First-principles data

PBEsol predicts that the (010) surface of Cu2GeS3 (Cmc21) (9.6 Å film) has an E_surf of 0.38 J/m2.